DFT results

VN (P-6m2, #187), beryllium diffusion by exchange with a vacancy, substituting for V, as a complex with a vacant V site by optB86b-vdW on r²SCAN geometries (remark: not checked against measurements; a structure wasn't relaxed in its final electronic state; activation energies built on it missed their lab check) → migration barrier (within the (001) plane) 2.67 eV, upper bound on the migration barrier (in all three dimensions) 3.17 eV, top of the highest hop in which the guest moves (above the lowest guest-vacancy pair) 2.37 eV
a-SiO2 (4.1 F/nm²), etch step (*O)SiF3 + H2O(g) → *OH + SiF3(OH)(g) (H2O breaking the last Si-O back bond; once the site has reacted with 2 HF), initial d(Si-F) = 1.56, 1.57, 1.57 Å and d(Si-O) = 1.60 Å at the reacting Si, 1.60 Å bond broken, cell area 1.45 nm² by r²SCAN+rVV10 (remark: one patch of a glass that a learned potential made; one site of one small amorphous model; the surface is metastable, as it has a lower form) → length of the new O-H bond in the product 0.97 Å
a-In-Zn-O (cation ratio In:Zn = 2:1), O atom (bonded to 4 In; 2.96 Å from the defect) at an O vacancy with one H 3.1 Å away (charge -1; as H on metal; the missing O was bonded to 3 In; the metals nearest to the vacant site are In at 1.5 Å, In at 2.1 Å, In at 2.4 Å, Zn at 2.4 Å and In at 3.6 Å) by DFT (r2SCAN) (remark: such values missed their lab check; a learned potential made the glass; it may ionize in a larger cell; metals trap two of the electrons, and in HSE06 such forms are almost never as stable as charge +1; includes a lasting rearrangement of the glass) → quadrupole coupling C_Q of ¹⁷O 1.06 MHz, field-gradient asymmetry η 0.73
wurtzite GaN (P63mc), Fe on Ga's site next to P on N's site, charge +1, spin 2, about C3v symmetry, nucleus: Fe with 3 N at 1.91 Å and 1 P at 2.22 Å, part of the defect and with the most spin by PBEsol on HSE06 geometries (remark: may be spin-contaminated) → net spin on the atom (in its Voronoi cell) 3.099 electrons